ZnSiN₂ in R3m, rhombohedral / LDA / theoretical density 4.958 g/cm³ / mean distance to the closest neighbouring atom 1.765 Å / lattice constant a 3.033 Å / c 15.32 Å / average nearest-neighbor distance at the 4-coordinate Si site 1.805 Å
Au3Sn2Sb2 in Cm / PBEsol / theoretical density 10.98 g/cm³ / mean distance to the closest neighbouring atom 2.838 Å / lattice constant a 13.16 Å / lattice parameter b 4.322 Å / c 6.142 Å / lattice parameter β (conventional cell) 111.9 degrees